| crystal | space group | functional | result |
|---|---|---|---|
| cesium molybdenyl iodate (CsMoO3(IO3)) | Pna2_1 | r2SCAN | abs(CQ) for Mo 5.04 MHz; max. NQR freq. (Mo) 1.48 MHz; EFG tensor eigenvalue Vzz for I -53.9 ×10²¹ V/m²; EFG asymmetry parameter η at the I site 0.00; abs(CQ) for I 896 MHz; max. NQR freq. (I) 269 MHz |
| Ca4Ni3Bi8 | P-4m2 | r²SCAN+rVV10 | shortest Ni–Bi distance 2.55 angstrom; shortest Bi–Bi distance 3.19 angstrom; shortest Ca–Ni distance 3.19 angstrom |